Simulation summary

LuZnAsO [P4/nmm]; r²SCAN; calculated band gap 1.51 eV
Rb3AuBr2 [Immm]; BLYP; calculated band gap 3.37 eV
Br5In2K3 [I4/mmm], [110]–[001] shear strain: +2.25%; TASK (remark: doubtful: the differences between the cells may be largely numerical noise or rounding); calculated band gap 3.44 eV
CaPbF6 [Fm-3m], at 6 GPa; HSE06 (remark: doubtful: the k-points may have missed a band edge, or a crossing of bands); calculated band gap 6.51 eV